[r2SCAN meta-GGA] hexagonal Ni3Mn3AsP2 in P-62m: log moment slope with log volume = 0.88, hydrostatic bulk modulus = 130 GPa
[r2SCAN+U] rhombohedral WScBa2O6 in R-3m: electrons per atom (filled shells, O 2p) = 5.0, band centre from the valence band top (filled shells, O 2p) = -4.27 eV
[r2SCAN meta-GGA] orthorhombic Be5Ni6B in Cmmm: field gradient Vzz (B) = -0.09 ×10²¹ V/m², field gradient's asymmetry (B) = 0.31, quadrupole coupling size (B) = 0.090 MHz, highest NQR line (B) = 0.046 MHz
[r2SCAN meta-GGA] FeNi3 in P63/mmc: log moment slope with log volume = 0.44, hydrostatic bulk modulus = 212 GPa
[r2SCAN meta-GGA] GaHfTa2N2 in P63/mmc: unscreened plasma energy of free electrons = 4.33 eV, least unscreened plasma energy over polarisations = 3.09 eV, lowest plasmon = 19.12 eV, sunlight absorbed by an opaque piece = 42 %, daylight through a 10 nm film = 16 %, width of hyperbolic range = 0.00 eV
[r2SCAN meta-GGA] tetragonal ZnNi14Ti in P4/mmm: plasma frequency = 3.60 eV, rms Fermi velocity = 2.21 ×10⁵ m/s, resistivity times mean free path = 11.6 ×10⁻¹⁶ Ω m², lowest plasma frequency = 2.93 eV, highest plasma frequency = 3.89 eV, resistivity times mean free path along best axis = 10.7 ×10⁻¹⁶ Ω m²
[HSE06 hybrid DFT] monoclinic BaV2O10As2 in Cc: theoretical band gap = 3.83 eV
[r2SCAN meta-GGA] monoclinic Lu2EuF8 in C2/m: magnetic moment = 0.64 μB per atom
[r2SCAN meta-GGA] Zr2PdH2 in I4/mmm: permittivity at 633 nm (ε1) = -4.0, permittivity at 633 nm (ε2) = 9.2
[r2SCAN+U] HgV2(P2O7)2 in P-1: sizes of spin moments (with spin-orbit coupling, V) = 1.53 μB, net spin moment (with spin-orbit coupling) = 4.00 μB per formula unit
[r2SCAN meta-GGA] hexagonal Co4Nb2P3 in P-62m: magnetisation = 0.27 T, spin polarisation at Fermi level = 96 %
[r2SCAN+U] monoclinic FeZnBiLaO6 in Pc: field gradient Vzz (La) = -11.2 ×10²¹ V/m², field gradient's asymmetry (La) = 0.69, quadrupole coupling size (La) = 55.7 MHz, highest NQR line (La) = 11.3 MHz, field gradient Vzz (Bi) = 13.3 ×10²¹ V/m², field gradient's asymmetry (Bi) = 0.99
[r2SCAN meta-GGA] tetragonal GaIn8Mg2 in P4/mmm: colour CIELAB (L*) = 95, colour CIELAB (a*) = -1, colour CIELAB (b*) = 0.00, colour CIELAB (C*) = 1
[r2SCAN meta-GGA] Y5RuIr4 in P4/mmm: theoretical band gap with spin-orbit coupling = 0.00 eV
[r2SCAN+U] Ba2FeInO6 in Fm-3m: mean Bader basin volume (Ba) = 21.0 Å³, mean Bader basin volume (Fe) = 6.5 Å³, mean Bader basin volume (In) = 10.9 Å³, mean Bader basin volume (O) = 12.3 Å³
[r2SCAN+rVV10] monoclinic SiS2 in C2: mean Bader basin volume (Si) = 5.9 Å³, mean Bader basin volume (S) = 32.4 Å³
[r2SCAN meta-GGA] rhombohedral Pt3Mg2Ge2 in R3m: colour CIELAB (L*) = 78, colour CIELAB (a*) = 2, colour CIELAB (b*) = 12, colour CIELAB (C*) = 12
[r2SCAN meta-GGA] tetragonal Pt9Ti2Sc in P4/mmm: interband ε2 (3 eV) = 33, interband ε2 (5 eV) = 7.3
[r2SCAN meta-GGA] orthorhombic MnHoGe in Pnma: mean Bader charge (Ho) = 1.46 e, mean Bader charge (Mn) = 0.20 e, mean Bader charge (Ge) = -1.66 e
[r2SCAN+rVV10] tetragonal HfSiTe in P4/nmm: formation energy = -0.81 eV per atom
[HSE06 hybrid DFT] monoclinic NbKS3 in P21/m: theoretical band gap = 1.19 eV
[r2SCAN meta-GGA] rhombohedral AgSc3C in R-3c: interband ε2 (0.5 eV) = 33, interband ε2 (0.75 eV) = 22, interband ε2 (1 eV) = 15, interband ε2 (1.25 eV) = 13, interband ε2 (1.5 eV) = 12, interband ε2 (2 eV) = 14
[r2SCAN+rVV10] monoclinic AmK2Cl6 in P21/c: hole mass (along b) = 2.0 m_e, hole mass (at 10° from c) = 4.6 m_e, hole mass (at 10° from the normal to the bc plane) = 18 m_e
[r2SCAN meta-GGA] trigonal PbLiRbCl6 in P312: r2SCAN gap without the coupling = 2.11 eV
[r2SCAN meta-GGA] tetragonal Al8Fe4Lu in I4/mmm: plasma frequency = 3.99 eV, rms Fermi velocity = 4.44 ×10⁵ m/s, resistivity times mean free path = 15.4 ×10⁻¹⁶ Ω m², lowest plasma frequency = 3.02 eV, highest plasma frequency = 4.40 eV, resistivity times mean free path along best axis = 12.7 ×10⁻¹⁶ Ω m²
[r2SCAN+rVV10] Hg3(BO3)2 in R-3c: electron density of states mass = 1.4 m_e, effective density of conduction states at 300 K = 4.1e+19 per cm³, distance to the next conduction band = 1.60 eV, hole mass = 3.3 m_e, hole density of states mass = 14 m_e, effective density of valence states at 300 K = 1.3e+21 per cm³
[r2SCAN meta-GGA] hexagonal MnScC2 in P63/mmc: interband ε2 (3 eV) = 13, interband ε2 (5 eV) = 7.1
[r2SCAN meta-GGA] LaRhGa2 in P21/m: unscreened plasma energy of free electrons = 3.92 eV, least unscreened plasma energy over polarisations = 3.81 eV, lowest plasmon = 13.73 eV, plasmonic quality −ε1/ε2 at 633 nm = 0.01, sunlight absorbed by an opaque piece = 43 %, daylight through a 10 nm film = 24 %
[r2SCAN meta-GGA] monoclinic Rh4LaO8 in C2/m: electrons per atom (filled shells, La 5d) = 1.0, band centre from the Fermi level (filled shells, La 5d) = -4.65 eV, electrons per atom (filled shells, La 4f) = 0.2, band centre from the Fermi level (filled shells, La 4f) = -3.08 eV, electrons per atom (filled shells, Rh 4d) = 7.2, band centre from the Fermi level (filled shells, Rh 4d) = -2.78 eV
[r2SCAN+rVV10 shifted to the HSE06 gap] Ca4SiI4 in C2/m: refractive index at 589 nm (along b) = 2.87, refractive index at 589 nm (at 18° from c) = 2.85, refractive index at 589 nm (at 48° from a) = 3.00
[r2SCAN meta-GGA] tetragonal IrNiCr2 in P4/mmm: elastic constant (C11) = 291 GPa, elastic constant (C12) = 141 GPa, elastic constant (C13) = 144 GPa, elastic constant (C33) = 344 GPa, elastic constant (C44) = 177 GPa, elastic constant (C66) = 172 GPa
[r2SCAN+U] monoclinic FeMnO4 in P2/c: states at the Fermi level = 0.23 per eV per atom